Simulation summary

Q: What does PBEsol give for Ba$_2$CdSe$_2$F$_2$ (P$\bar{4}$m2) (shear strain of +2.4% between the [100] and [001] directions)?
A: The strong-absorption onset (α = 10 μm⁻¹) is 3.077 eV, the reflectance R at λ = 589 nm is 20.63 %, the refractive index at a wavelength of 589 nm is 2.660, the k at 589 nm is 0.096, the refractive index at a wavelength of 193 nm is 1.611 and the k at 193 nm is 1.639.

Task: estimate the mBEEF result for a sheet of MoTe2.
Answer: electron work function 4.8 eV

Q: What does r²SCAN give for C$_{14}$H$_{24}$N$_2$NiO$_{15}$P$_4$ (C2/c)?
A: The magnetic moment per atom is 0.0 μ_B/atom.

Q: What does LDA give for Cu$_2$ZnPbS$_4$ (Ama2)?
A: The calculated energy gap is 0.0 eV.

Task: estimate the HSE06 result for C$_{10}$H$_{14}$O$_4$Pt (P$\bar{1}$) (remark: doubtful).
Answer: m$_e$* 2.56 m_0

Task: estimate the PBEsol result for post-perovskite diiron trioxide (-2.4% biaxial strain parallel to (001), zero out-of-plane strain) (remark: doubtful).
Answer: E$_{strain}$ 19.41 meV per atom and average in-plane stress (tensile positive) -15.64 GPa

Task: estimate the PBEsol result for Mg$_3$Pd$_4$Ga$_2$ (P$\bar{3}$m1) ((0001) plane strained biaxially by +1.2%).
Answer: DOS within ~0.2 eV of E$_F$ 0.367 states/eV per atom and average in-plane stress (tensile positive) 2.700 GPa

Q: What does PBEsol give for Ca3WO6 (P21/c)?
A: The m$_e$* is 1.09 m_0.